* free-standing Hf0.5Zr0.5O2 slab (parent phase: polar orthorhombic Pca21, orientation: (101), cation layers: 8), polar c axis, layer-by-layer Hf/Zr ordering, 1 adsorbed H2O per face per 37 Å² surface unit cell: r2SCAN+rVV10 (remark: not checked against measurements; it may have no barrier to the lower form; only metastable) mean bond length in cation layer 7 (counted from the polarization's positive face) 2.113 Å, mean bond length in cation layer 8 (counted from the polarization's positive face) 2.082 Å
* free-standing TiO2 in the rutile structure (P42/mnm, (100) slab, thickness = 10 cation layers), clean slab: r2SCAN+rVV10 (remark: not checked against measurements) mean bond length in cation layer 7 (counted from the face with the higher vacuum level) 1.952 Å, mean bond length in cation layer 8 (counted from the face with the higher vacuum level) 1.951 Å, mean bond length in cation layer 9 (counted from the face with the higher vacuum level) 1.938 Å, mean bond length in cation layer 10 (counted from the face with the higher vacuum level) 1.883 Å
* free-standing HfO2 slab (parent phase: polar orthorhombic Pca21, orientation: (011), cation layers: 8), polar axis: c, cell area: 37 Å², adsorbed H2O: 2 per face, H⁺ moved from positive to negative face: 1: r2SCAN+rVV10 (remark: not checked against measurements) mean bond length in cation layer 7 (counted from the polarization's positive face) 2.126 Å, mean bond length in cation layer 8 (counted from the polarization's positive face) 2.105 Å
* free-standing ZrO2 slab (parent phase: polar orthorhombic Pca21, orientation: (111), cation layers: 8), top and bottom surfaces each losing 4 O per 46 Å² cell and gaining 2 F per O lost, polar direction c: r2SCAN+rVV10 (remark: not checked against measurements) mean bond length in cation layer 7 (counted from the polarization's positive face) 2.122 Å, mean bond length in cation layer 8 (counted from the polarization's positive face) 2.117 Å
* a free-standing (010) film of 7 cation layers cut from β (C2/m) Ga2O3, indexed on a 12.2 × 3.0 × 5.8 Å cell, bare: r2SCAN+rVV10 (remark: not checked against measurements; it may have no barrier to the lower form; only metastable) mean bond length in cation layer 7 (counted from the face with the higher vacuum level) 1.830 Å
* freestanding (01-12)-oriented α-Al2O3 (corundum structure, R-3c) film 7 cation layers thick, pristine surface, indexed using lattice parameters 4.8, 4.8 and 13.0 Å: r2SCAN+rVV10 (remark: not checked against measurements) mean bond length in cation layer 7 (counted from the face with the higher vacuum level) 1.852 Å
* a free-standing (0001) film of 10 cation layers cut from wurtzite (P63mc) AlN, 2×2 cell, with 3 × (F⁻ added on the positive face and H⁺ added on the negative face) per 33 Å² cell: r2SCAN+rVV10 (remark: not checked against measurements) mean bond length in cation layer 7 (counted from the polarization's positive face) 1.889 Å, mean bond length in cation layer 8 (counted from the polarization's positive face) 1.890 Å, mean bond length in cation layer 9 (counted from the polarization's positive face) 1.890 Å, mean bond length in cation layer 10 (counted from the polarization's positive face) 1.876 Å